Computed values

formula	case	theory	remark	result
In-Ga-Zn oxide (amorphous, 3:2:1 metal atomic ratio)	O atom (neighbours Ga at 1.88 Å (which has 4 O), Ga at 2.01 Å (5 O), In at 2.13 Å (5 O), In at 2.48 Å (5 O); 3.34 Å from the defect) at an O vacancy holding one H (charge +1; as H on metal; the missing O was bonded to 1 In, 1 Ga and 2 Zn; nearest metals In at 2.0 Å, Zn at 2.1 Å, Zn at 2.3 Å, Ga at 2.5 Å and In at 3.6 Å)	LAK on r2SCAN geometries	such values missed their lab check; a learned potential made the glass; includes a lasting rearrangement of the glass	¹⁷O quadrupole coupling C_Q (eQV_zz/h) 2.83 MHz; quadrupolar asymmetry parameter η$_{Q}$ 0.74
amorphous In-Ga oxide (In:Ga = 1:2)	O atom (bonded to 2 In and 2 Ga; 3.03 Å from the defect) at interstitial H (charge -1; as H on metal; nearest metals Ga at 1.6 Å, In at 2.1 Å, Ga at 2.8 Å, Ga at 2.8 Å and Ga at 2.8 Å)	LAK on r2SCAN geometries	such values missed their lab check; a learned potential made the glass; usually not the lowest form at this charge	¹⁷O quadrupole coupling C_Q (eQV_zz/h) -1.28 MHz
amorphous In-Zn-O with In:Zn = 1:2	O atom (bonded to 4 Zn; 3.41 Å from the defect) at interstitial H (charge -1; as H on metal; nearest metals Zn at 1.6 Å, Zn at 1.9 Å, In at 2.2 Å, Zn at 3.0 Å and In at 3.4 Å)	HSE06 on r2SCAN geometries	such values missed their lab check; a learned potential made the glass; usually not the lowest form at this charge	¹⁷O quadrupole coupling C_Q (eQV_zz/h) 3.48 MHz
amorphous In-Ga oxide (In:Ga = 1:5)	O atom (bonded to 3 Ga; 2.37 Å from the defect) at an O vacancy with one H 4.1 Å away (charge +1; as H on metal; the missing O was bonded to 3 Ga; the metals nearest to the vacant site are Ga at 2.2 Å, Ga at 2.6 Å, Ga at 2.9 Å, Ga at 3.1 Å and Ga at 3.1 Å)	LAK on r2SCAN geometries	such values missed their lab check; a learned potential made the glass	¹⁷O quadrupole coupling C_Q (eQV_zz/h) 4.70 MHz
In-Ga-Zn oxide (amorphous, 1:4:1 metal atomic ratio)	O atom (bonded to 1 In and 2 Ga; 3.03 Å from the defect) at an O vacancy (charge 0; the missing O was bonded to 3 Ga; nearest metals Ga at 1.4 Å, Ga at 1.7 Å, Ga at 2.4 Å, Ga at 3.5 Å and In at 3.6 Å)	LAK on r2SCAN geometries	such values missed their lab check; a learned potential made the glass	¹⁷O quadrupole coupling C_Q (eQV_zz/h) 4.88 MHz
In-Ga-Zn oxide (amorphous, 2:3:1 metal atomic ratio)	O atom (bonded to 2 In and 1 Ga; 2.75 Å from the defect) at interstitial H (charge -1; as H on metal; nearest metals In at 1.8 Å, Zn at 1.9 Å, Ga at 2.3 Å, In at 2.6 Å and In at 3.5 Å)	r2SCAN	such values missed their lab check; a learned potential made the glass; usually not the lowest form at this charge; includes a lasting rearrangement of the glass	¹⁷O quadrupole coupling C_Q (eQV_zz/h) 3.90 MHz; quadrupolar asymmetry parameter η$_{Q}$ 0.40
amorphous In-Ga oxide (In:Ga = 2:1)	O atom (bonded to 3 In and 1 Ga; 3.26 Å from the defect) at an O vacancy (charge +2; the missing O was bonded to 2 In and 1 Ga; nearest metals Ga at 2.0 Å, In at 2.0 Å, In at 2.5 Å, In at 3.4 Å and In at 3.4 Å)	r2SCAN	such values missed their lab check; a learned potential made the glass	¹⁷O quadrupole coupling C_Q (eQV_zz/h) 4.40 MHz; quadrupolar asymmetry parameter η$_{Q}$ 0.61
amorphous Ga-Zn-O with Ga:Zn = 1:1	O atom (bonded to 2 Ga and 1 Zn; 3.76 Å from the defect) at an O vacancy (charge 0; the missing O was bonded to 2 Ga and 1 Zn; nearest metals Ga at 1.4 Å, Zn at 1.9 Å, Ga at 2.0 Å, Ga at 3.3 Å and Ga at 3.4 Å)	r2SCAN	such values missed their lab check; a learned potential made the glass	¹⁷O quadrupole coupling C_Q (eQV_zz/h) 5.42 MHz; quadrupolar asymmetry parameter η$_{Q}$ 0.42
amorphous Ga-Zn oxide (Ga:Zn = 2:1)	O atom (bonded to 2 Ga and 1 Zn at 1.84 to 1.95 Å), defect-free, quenched sample 3	HSE06 on r2SCAN geometries	such values missed their lab check; a learned potential made the glass	¹⁷O quadrupole coupling C_Q (eQV_zz/h) 5.28 MHz
In-Ga-Zn oxide (amorphous, 3:1:1 metal atomic ratio)	O atom (bonded to 2 In and 2 Zn; 3.79 Å from the defect) at an O vacancy holding one H (charge -1; as H on metal; the missing O was bonded to 2 In, 1 Ga and 1 Zn; nearest metals Zn at 2.0 Å, Ga at 2.1 Å, In at 2.3 Å, In at 2.5 Å and In at 3.2 Å)	r2SCAN	such values missed their lab check; a learned potential made the glass; it may ionize in a larger cell; metals trap two of the electrons, and in HSE06 such forms are almost never as stable as charge +1	¹⁷O quadrupole coupling C_Q (eQV_zz/h) 3.66 MHz; quadrupolar asymmetry parameter η$_{Q}$ 0.24
In-Ga-Zn oxide (amorphous, 2:1:3 metal atomic ratio)	O atom (bonded to 1 Ga and 3 Zn; 3.59 Å from the defect) at an O vacancy holding two H (charge +2; as one H on metal and a hydroxyl; the missing O was bonded to 3 In and 1 Zn; nearest metals In at 2.1 Å, In at 2.1 Å, Zn at 2.5 Å, In at 2.6 Å and Zn at 3.2 Å)	r2SCAN	such values missed their lab check; a learned potential made the glass	¹⁷O quadrupole coupling C_Q (eQV_zz/h) -3.13 MHz; quadrupolar asymmetry parameter η$_{Q}$ 0.64
amorphous In-Zn-O with In:Zn = 2:1	O atom (bonded to 3 In at 2.00 to 2.11 Å), defect-free, quenched sample 7	HSE06 on r2SCAN geometries	such values missed their lab check; a learned potential made the glass	¹⁷O quadrupole coupling C_Q (eQV_zz/h) 4.91 MHz
InGaZnO$_{4}$ quenched into the amorphous state at 3 K ps⁻¹	O atom (bonded to 1 In, 1 Ga and 2 Zn; 1.86 Å from the defect) at interstitial H (charge +1; as a hydroxyl; nearest metals In at 2.6 Å, In at 2.6 Å, In at 2.6 Å, Zn at 2.7 Å and Zn at 3.0 Å)	LAK on r2SCAN geometries	such values missed their lab check; a learned potential made the glass	¹⁷O quadrupole coupling C_Q (eQV_zz/h) 2.14 MHz
amorphous In-Ga oxide (In:Ga = 3:1)	O atom (bonded to 4 In; 3.58 Å from the defect) at an O vacancy holding two H (charge +2; as one H on metal and a hydroxyl; the missing O was bonded to 4 In; nearest metals In at 2.2 Å, In at 2.2 Å, In at 2.2 Å, In at 2.7 Å and In at 3.8 Å)	r2SCAN	such values missed their lab check; a learned potential made the glass	¹⁷O quadrupole coupling C_Q (eQV_zz/h) -0.97 MHz; quadrupolar asymmetry parameter η$_{Q}$ 0.45
amorphous Ga-Zn-O with Ga:Zn = 5:1	O atom (bonded to 3 Ga at 1.82 to 2.12 Å), defect-free, quenched sample 5	HSE06 on r2SCAN geometries	such values missed their lab check; a learned potential made the glass	¹⁷O quadrupole coupling C_Q (eQV_zz/h) 5.50 MHz
amorphous Ga-Zn-O with Ga:Zn = 1:5	O atom (bonded to 1 Ga and 3 Zn; 2.82 Å from the defect) at an O vacancy holding two H (charge +2; as one H on metal and a hydroxyl; the missing O was bonded to 2 Ga and 1 Zn; nearest metals Ga at 1.7 Å, Zn at 2.0 Å, Ga at 2.9 Å, Zn at 3.0 Å and Ga at 3.3 Å)	LAK on r2SCAN geometries	such values missed their lab check; a learned potential made the glass	¹⁷O quadrupole coupling C_Q (eQV_zz/h) -3.01 MHz